Computed values

r2SCAN on HSE06 geometries run on 4H-SiC in P63mc, F on C's site next to a vacancy of C, 4H polytype, charge 0, spin 1/2, on the quasi-cubic site of C and the quasi-cubic site of C, about C1 symmetry finished: net spin on all the C atoms = 0.19 electrons, net spin on all the F atoms = 0.10 electrons, net spin on all the Si atoms = 0.71 electrons